Crystal, Symmetry, System, Theory, Energy relative to the unstrained cell [meV/atom], Shear stress [GPa]
SnGa2O4, Ama2, +2.25% shear strain between [001] and [100], GGA-PBEsol, 0.792, 0.768